DFT results

| crystal | system | functional | result |
|---|---|---|---|
| intermediate in the aqueous cleavage of the Ge-F bond of Ge(OH)3-F by H3PO4 | 3 further explicit waters, etchant at 1 mol/L, associative path; at this point: adduct | B3LYP-D4/C-PCM | length of the Ge–F bond to the leaving group 1.852 Å |
| gaseous GeF | - | PBE0-D3(BJ) | Ge-L bond length (L bound through F) 1.752 Å; intrinsic atomic orbital partial charge on the central germanium 0.54 e; q_Bader(Ge), central atom 0.73 e |
| gaseous GeF(OH)2⁺ | singlet, cation of: fluorodihydroxogermanium | ωB97X-D3(BJ) | germanium–fluorine distance 1.675 Å; distance from the germanium centre to a ligand oxygen atom 1.684 Å; fluorine–germanium–oxygen angle 121 degrees; O-Ge-O bond angle 118 degrees |
| Ge(OH)3–F in an aqueous environment | before any attack on the bond shown by the dash | B3LYP-D4/C-PCM | length of the Ge–F bond to the leaving group 1.766 Å |
| gaseous GeF4(NMe3) | - | PBE0-D3(BJ) | Ge-L bond length (L bound through F) 1.728 Å; Ge-L bond length (L bound through N) 2.131 Å; intrinsic atomic orbital partial charge on the central germanium 1.89 e; q_Bader(Ge), central atom 2.68 e |
| gaseous GeF2(NH2)2 | name: diaminodifluorogermane | ωB97X-D3(BJ) | distance from the germanium centre to a ligand fluorine atom 1.731 Å; distance from the germanium centre to a ligand nitrogen atom 1.794 Å; F-Ge-F bond angle 103 degrees; θ_min(F–Ge–N) 105 degrees; largest F–Ge–N bond angle 116 degrees; N-Ge-N bond angle 112 degrees |
| the intermediate in the aqueous cleavage of the Ge-F bond of [GeF5-F]²⁻ by acid hydrolysis with H3O⁺ | 3 further explicit waters, etchant at 1 mol/L, dissociative path; at this point: with the bond broken and nothing in its place | B3LYP-D4/C-PCM | length of the Ge–F bond to the leaving group 5.183 Å |
| gaseous GeFI3⁻ | doublet, anion of: fluorotriiodogermane | ωB97X-D3(BJ) | germanium–fluorine distance 1.767 Å; distance from the germanium centre to a ligand iodine atom 2.668 Å; fluorine–germanium–iodine angle 98 degrees; narrowest I–Ge–I angle 118 degrees; widest I–Ge–I angle 119 degrees |
| second intermediate in the aqueous cleavage of the Ge-F bond of [GeF4-F]⁻ by water | 3 further explicit waters, in pure water, associative path; at this point: adduct | B3LYP-D4/C-PCM | length of the Ge–F bond to the leaving group 1.861 Å; interatomic distance between Ge and O in the new bond 1.884 Å; angle subtended at the central atom by the added group and the leaving group 91 degrees |
| first transition state in the aqueous cleavage of the Ge-F bond of Ge(OH)3-F by H2O2 (keeping its O-O bond) | 3 further explicit waters, etchant at 1 mol/L, associative path; at this point: Ge-O forms | B3LYP-D4/C-PCM | length of the Ge–F bond to the leaving group 1.770 Å; unsigned wavenumber of the imaginary mode 47 cm⁻¹; germanium–oxygen separation along the forming bond 2.889 Å; angle between the forming bond and the leaving-group bond 174 degrees |
| gaseous GeF2(OH)⁺ | singlet, cation of: difluoro(hydroxo)germanium | ωB97X-D3(BJ) | distance from the germanium centre to a ligand fluorine atom 1.656 Å; germanium–oxygen distance 1.679 Å; F-Ge-F bond angle 116 degrees; θ_min(F–Ge–O) 119 degrees; largest F–Ge–O bond angle 125 degrees |
| second intermediate in the aqueous cleavage of the Ge-F bond of Ge(OH)3-F by H2O2 (keeping its O-O bond) | 3 further explicit waters, etchant at 1 mol/L, associative path; at this point: adduct | B3LYP-D4/C-PCM | length of the Ge–F bond to the leaving group 1.848 Å |
| gaseous GeF2Br2 | name: dibromodifluorogermane | ωB97X-D3(BJ) | distance from the germanium centre to a ligand fluorine atom 1.712 Å; distance from the germanium centre to a ligand bromine atom 2.242 Å; Br-Ge-Br bond angle 114 degrees; θ_min(Br–Ge–F) 109 degrees; largest Br–Ge–F bond angle 110 degrees; F-Ge-F bond angle 105 degrees |
| gaseous GeF4(C2H4) | - | PBE0-D3(BJ) | Ge-L bond length (L bound through F) 1.688 Å; minimum Ge-C distance from the central atom to a ligand 3.421 Å; longest germanium-carbon distance from centre to ligand 3.427 Å; intrinsic atomic orbital partial charge on the central germanium 2.03 e; q_Bader(Ge), central atom 2.73 e |